DFT results

PET-OMAD-S (machine-learned potential) gives ordered In0.5Al0.5P0.25Sb0.75 [R3m] a bulk elastic modulus of 50 GPa.
PET-OMat-S (machine-learned potential) gives Mg3La3NiPd2 [P-62m] a bulk elastic modulus of 57 GPa.
PBEsol gives RbV2S2O [P4/mmm] a bulk elastic modulus of 65 GPa.
PET-OMat-S (machine-learned potential) gives TiCo3Ni2 [Amm2] a bulk elastic modulus of 176 GPa.
r2SCAN gives CaInBr3 [R3m] a bulk elastic modulus of 18 GPa.
PBEsol gives HfTiN [P4/nmm] a bulk elastic modulus of 200 GPa.
SevenNet-l3i5 (machine-learned potential) gives Mn5S6 [P-31c] (remark: not the ground state) a bulk elastic modulus of 60 GPa.
MACE-MPA-0 (machine-learned potential) gives Ca5CrSe6 [C2/m] a bulk elastic modulus of 50 GPa.
PET-OMat-S (machine-learned potential) predicts that ordered IrNiGe1.5Si0.5 [Pm] has a bulk elastic modulus of 152 GPa.
PET-OMat-S (machine-learned potential) predicts that SrAuAs [P63/mmc] (on the lattice of SrAuP) has a bulk elastic modulus of 77 GPa.
PET-OMat-S (machine-learned potential) predicts that PuIn2 [Cmmm] (remark: not the ground state) has a bulk elastic modulus of 47 GPa.
r2SCAN gives In3Y4Fe2 [P2/m] a bulk elastic modulus of 62 GPa.